DFT results

Meep, on r²SCAN+D4 run on hexagonal Hg2La [P6/mmm, No. 191] finished: wire-grid PER at 248 nm = 21.2 dB, optical transmission through the wire-grid polarizer (WGP) at 248 nm = 44 %